DFT results

## CrNb14O15 (Pmmm, No. 47)
r2SCAN meta-GGA results
bulk modulus K: 254 GPa